crystal & symmetry & system & functional & remark & result \\
\hline
CuInO2 (copper indium oxide) & R3m, rhombohedral & +1.5% uniaxial strain along [11-20] & PET-OMAD-S (machine-learned potential) & - & strain-induced change in total energy -0.426 meV/atom; uniaxial stress σ (positive in tension) -0.715 GPa \\
A7 elemental antimony & - & -1.5% biaxial strain in the (0001) plane, other dimensions held & DFT (PBEsol) & - & strain-induced change in total energy 5.858 meV/atom; mean in-plane stress (negative in compression) -2.044 GPa \\
PbCdI4 & P3m1, trigonal & +3.6% biaxial strain in the (0001) plane & revPBE+D3(BJ) & - & strain-induced change in total energy 10.34 meV/atom; mean in-plane stress (negative in compression) 1.184 GPa \\
Y3ScCu4 & Im-3m, cubic & -3% biaxial strain in the (001) plane & DFT (PBE) & doubtful & strain-induced change in total energy 13.47 meV/atom \\
2H-ScCuO2 & P63/mmc & -2.4% biaxial strain in the (10-10) plane & DFT (PBEsol) & - & strain-induced change in total energy 16.05 meV/atom; mean in-plane stress (negative in compression) -8.777 GPa \\
ordered W0.5Mo0.5S2 & P-6m2, hexagonal & -3% biaxial strain in the (0001) plane & DFT-LDA & - & strain-induced change in total energy 32.00 meV/atom; mean in-plane stress (negative in compression) -10.28 GPa \\
ordered AlP0.5As0.5 & P3m1, trigonal & -3% uniaxial strain along [0001] & GFN1-xTB (tight binding) & - & strain-induced change in total energy 7.566 meV/atom; uniaxial stress σ (positive in tension) -3.742 GPa \\
ordered InTe0.5Se0.25S0.25 & P3m1, trigonal & +0.5% uniaxial strain along [11-20] & PET-OMat-S+D3(BJ) (machine-learned potential) & - & strain-induced change in total energy 0.113 meV/atom; uniaxial stress σ (positive in tension) 0.234 GPa \\